When hexagonal palladium monotelluride is calculated with DFT-LDA, the near-Fermi-level density of states (DOS, window half-width ≈ 0.2 eV) is 0.495 states/eV per atom.

We ran RPBE on the (110) surface of Heusler MnNi2Sb (Fm-3m) (8.4 Å film) and found that its near-Fermi-level density of states (DOS, window half-width ≈ 0.2 eV) is 0.655 states/eV per atom, its spin polarisation near the Fermi level is -16.19 % and its largest single-site spin moment (m_max) is 4.254 μ_B.

We ran PBE+D4 on Hg2PBr (R3m, rhombohedral) and found that its near-Fermi-level density of states (DOS, window half-width ≈ 0.2 eV) is 0.111 states/eV per atom.

We ran DFT (PBE) on BeGeAs2 (P3m1, trigonal) and found that its near-Fermi-level density of states (DOS, window half-width ≈ 0.2 eV) is 0.064 states/eV per atom.

We ran DFT (PBE) on the (001) face of NiCoGeSi (P21/m, monoclinic) (17.6 Å thick layer) and found that its near-Fermi-level density of states (DOS, window half-width ≈ 0.2 eV) is 0.535 states/eV per atom.

We ran DFT (r2SCAN) on NiPdGe2 (Pmc21, orthorhombic) and found that its near-Fermi-level density of states (DOS, window half-width ≈ 0.2 eV) is 0.273 states/eV per atom.

When the (110) surface of WAl4 (I4/m) (13.9 Å film) is calculated with DFT (PBE), the near-Fermi-level density of states (DOS, window half-width ≈ 0.2 eV) is 0.586 states/eV per atom.

When a (001) film of YS (about 11 Å thick, with Gd for the outermost Y) is calculated with DFT (PBEsol), the near-Fermi-level density of states (DOS, window half-width ≈ 0.2 eV) is 0.915 states/eV per atom, the spin polarisation near the Fermi level is -48.33 % and the largest single-site spin moment (m_max) is 6.699 μ_B.

When the (100) face of VTiO4 (Cmmm, orthorhombic) (12.8 Å thick layer) is calculated with DFT (PBEsol), the near-Fermi-level density of states (DOS, window half-width ≈ 0.2 eV) is 0.285 states/eV per atom, the spin polarisation near the Fermi level is 95.75 % and the largest single-site spin moment (m_max) is 0.916 μ_B.

When SnInAu (C2/m, monoclinic) is calculated with DFT (PBE), the near-Fermi-level density of states (DOS, window half-width ≈ 0.2 eV) is 0.375 states/eV per atom.

When a (010) film of TiSi (about 8 Å thick, with Zr for the outermost Ti) is calculated with DFT (PBEsol), the near-Fermi-level density of states (DOS, window half-width ≈ 0.2 eV) is 0.694 states/eV per atom.

When the (010) face of lautite (CuAsS) (7.5 Å thick layer) is calculated with DFT (PBEsol), the near-Fermi-level density of states (DOS, window half-width ≈ 0.2 eV) is 0.305 states/eV per atom.

We ran r2SCAN+rVV10 on the (010) surface of PdAuSn8 (C222) (5.8 Å film) (remark: doubtful) and found that its near-Fermi-level density of states (DOS, window half-width ≈ 0.2 eV) is 0.173 states/eV per atom.

We ran DFT (r2SCAN) on Al3Co2 (C2/m, monoclinic) and found that its near-Fermi-level density of states (DOS, window half-width ≈ 0.2 eV) is 0.473 states/eV per atom.

We ran DFT (r2SCAN) on the (110) surface of Mo (Im-3m) (11.2 Å film) and found that its near-Fermi-level density of states (DOS, window half-width ≈ 0.2 eV) is 0.736 states/eV per atom.

When the (001) face of rock-salt aluminium arsenide (10.5 Å thick layer) is calculated with PBE+D3(BJ), the near-Fermi-level density of states (DOS, window half-width ≈ 0.2 eV) is 0.376 states/eV per atom.